Simulation summary

Calculations on tetragonal La2CoAl4Ge2 (space group #139) with r2SCAN yield an average imaginary part of the interband relative permittivity (800–2500 nm) of 21.

With r2SCAN+rVV10 shifted to the HSE06 gap, we obtain for trigonal Cs3Mg2PuCl9 (space group #164) an ordinary refractive index at 589 nm of 2.02 and a refractive index n in the crystallographic c direction at λ = 589 nm of 1.92.

Calculations on cubic Ca4Al6O12(SO4) with r2SCAN yield an average net Bader charge per Ca atom of 1.64 e, an average net Bader charge per Al atom of 2.57 e, an average net Bader charge per S atom of 3.99 e and an average net Bader charge per O atom of -1.62 e.

With r2SCAN, we obtain for monoclinic BaCuZnP2 (space group #12) a Re(ε) at 633 nm of 8.3 and an ε″(633 nm) of 5.7.

Calculations on antifluorite Rb2S (space group #225) with HSE06 yield a theoretical minimum vertical gap between the valence and conduction bands of 3.39 eV and a theoretical band gap with SOC of 2.97 eV.

Calculations on monoclinic BaSr2CdBr8 (space group #10) with r2SCAN+rVV10 yield a Ba 5p electron count per atom (filled states) of 6.0, a centroid of the occupied Ba 5p PDOS (E_VBM = 0) of -11.15 eV, a Cd 4d electron count per atom (filled states) of 10, a centroid of the occupied Cd 4d PDOS (E_VBM = 0) of -6.93 eV, a Br 4p electron count per atom (filled states) of 5.8 and a centroid of the occupied Br 4p PDOS (E_VBM = 0) of -1.10 eV.

Calculations on BaY2Te4 (space group Pnma) with r2SCAN+rVV10 yield a G of 22.6 GPa, a Young's modulus of 57.9 GPa, a lateral contraction ratio ν of 0.28, a density of 5.54 g/cc, a bulk modulus B of 44.0 GPa and an AU of 0.11.

Calculations on orthorhombic VW2 (space group #69) with r2SCAN yield a nearest-neighbour V–W distance of 2.64 angstrom.

With r2SCAN, we obtain for tetragonal BeZnGe2As4 (space group #121) an average volume of beryllium atoms by Bader partitioning of 2.6 Å3, an average volume of zinc atoms by Bader partitioning of 15.4 Å3, an average volume of germanium atoms by Bader partitioning of 19.2 Å3 and an average volume of arsenic atoms by Bader partitioning of 28.0 Å3.

Calculations on the 99Ru Mössbauer spectrum of Ba2Ru3O9 (space group I23) with r2SCAN yield a ruthenium isomer shift referenced to metallic ruthenium of -0.04 mm/s, a ruthenium nuclear quadrupole coupling e²Qq of 0.29 mm/s, an electric field gradient (EFG) Vzz at ruthenium nuclei of 3.80 ×10²¹ V/m² and an electric field gradient asymmetry η at the ruthenium nucleus of 0.48.

Calculations on orthorhombic Hf3C2 (space group #70) with r2SCAN yield a cell volume per atom of 15 Å³ per atom.

With r2SCAN+U+rVV10, we obtain for RbInCrCl6 (space group C2) an electron band mass of 41.00 m_0.

With r2SCAN+rVV10, we obtain for orthorhombic BaInP (space group #62) a stiffness matrix element C11 of 74.5 GPa, a stiffness matrix element C12 of 24.2 GPa, a stiffness matrix element C13 of 24.5 GPa, a stiffness matrix element C22 of 84.3 GPa, a stiffness matrix element C23 of 33.4 GPa and a stiffness matrix element C33 of 80.6 GPa.

Calculations on cubic YAg3Co4O12 (space group #204) with r2SCAN+U shifted to the HSE06 gap yield a static refractive index n(0) of 2.78, an ε_inf of 7.70, a n(589 nm) of 3.04, a direct absorption onset at α = 1 μm⁻¹ of 2.76 eV, a theoretical excess of the optical onset over the energy gap of 0.16 eV and a direct absorption onset at α = 10 μm⁻¹ of 3.06 eV.

Calculations on ZnSnF4 (space group C2/c) with r2SCAN yield a cell volume per atom of 17 Å³ per atom.

Calculations on La2Sc2As2O (space group I4/mmm) with r2SCAN yield an average net Bader charge per La atom of 1.16 e, an average net Bader charge per Sc atom of 1.53 e, an average net Bader charge per As atom of -1.94 e and an average net Bader charge per O atom of -1.50 e.

With r2SCAN, we obtain for rhombohedral K3Rh3NpS8 (space group #166) a nearest-neighbour Rh–S distance of 2.40 angstrom, a nearest-neighbour Np–S distance of 2.67 angstrom and a nearest-neighbour K–S distance of 3.13 angstrom.

With r2SCAN, we obtain for monoclinic K2ZnPH (space group #11) a ΔE(VB1–VB2) of 0.00 eV.

Calculations on orthorhombic Ag3Ga (space group #59) with r2SCAN yield an E_f of 0.0 eV atom⁻¹.

With r2SCAN, we obtain for rhombohedral ZnSnF6 (space group #148) a F 2p electron count per atom (filled states) of 5.7 and a centroid of the occupied F 2p PDOS (E_VBM = 0) of -2.12 eV.

Calculations on C11H14N4O2 (space group P1) with HSE06 yield a theoretical band-gap energy of 5.8 eV.

Calculations on weberite-type Ag2NiCrF7 with r2SCAN+U shifted to the HSE06 gap yield a refractive index at 589 nm for light polarized along a of 1.64, a refractive index along the b axis at 589 nm of 1.66 and a refractive index n in the crystallographic c direction at λ = 589 nm of 1.66.

Calculations on monoclinic Pb2Cd3(SeO3)4I2 (space group #13) with HSE06 yield a theoretical minimum vertical gap between the valence and conduction bands of 4.02 eV, a theoretical band gap with SOC of 3.55 eV and a theoretical lowest direct energy gap with spin–orbit effects of 3.55 eV.

Calculations on monoclinic Ag3RuI2F6 (space group #12) with r2SCAN yield a site-averaged Ru spin moment (incl. induced contributions) of 3 μ_B.

Calculations on orthorhombic La6ZnIn5 (space group #65) with r2SCAN yield a ρ × λ (worst axis) of 30.1 ×10⁻¹⁶ Ω m².

With r2SCAN, we obtain for tetragonal La5Cu2Ge (space group #140) a La 5d electron count per atom (filled states) of 2.3, a DOS-weighted average of E − EF over occupied La 5d states of -1.47 eV, a La 4f electron count per atom (filled states) of 0.1, a DOS-weighted average of E − EF over occupied La 4f states of -1.17 eV, a Cu 3d electron count per atom (filled states) of 9.6 and a DOS-weighted average of E − EF over occupied Cu 3d states of -3.21 eV.

With r2SCAN, we obtain for monoclinic Sr2Mg2Au (space group #15) a Re(ε) at 633 nm of -8.1 and an ε″(633 nm) of 10.

Calculations on tetragonal Y5Ag (space group #123) with r2SCAN yield an average volume of yttrium atoms by Bader partitioning of 28.7 Å3 and an average volume of silver atoms by Bader partitioning of 33.3 Å3.

Calculations on monoclinic Cs3Ac2NpSe6 (space group #12) with r2SCAN+rVV10 yield a cell volume per atom of 37 Å³ per atom.

Calculations on orthorhombic K2TaF7 (space group #62) with r2SCAN yield an E_coh (SOC) of 5.00 eV atom⁻¹.

With r2SCAN+rVV10, we obtain for RbHoBr4 (space group C2/c) an average net Bader charge per Rb atom of 0.87 e, an average net Bader charge per Ho atom of 2.03 e and an average net Bader charge per Br atom of -0.72 e.

Calculations on tetragonal RbBa2BiO (space group #123) with r2SCAN+rVV10 yield an electron band mass of 0.17 m_0.